First-principles data

rev-vdW-DF2 gives Si2H6* on CsCl-structured RuSi(110), Ru/Si-terminated, precovered with 14.4 Si nm⁻² (in-plane cell area 0.97 nm²) a d(Si–H) in the adsorbate of 1.50 angstrom and an intra-adsorbate Si–Si bond length of 2.35 angstrom.
rev-vdW-DF2 predicts that SiH3Cl adsorbed on the Cl-precovered (8.5 nm⁻²), Co/Si-terminated CoSi(100) surface (in-plane cell area 1.17 nm²) (remark: the surface itself rearranges; an adsorbed state may be short-lived) has a d(Si–H) in the adsorbate of 1.49 angstrom and a d(Si–Cl) in the adsorbate of 2.08 angstrom.
rev-vdW-DF2 gives SiH3Cl/CO-covered tetragonal MoSi2(112) (Si-terminated, 9.7 CO/nm²) (in-plane cell area 1.24 nm²) (remark: the surface itself rearranges; the layer rearranges into a lower form than its reference; an adsorbed state may be short-lived; the layer has a lower arrangement that the search missed; may include a further rebuilding of the surface) a d(Si–H) in the adsorbate of 1.48 angstrom and a d(Si–Cl) in the adsorbate of 2.09 angstrom.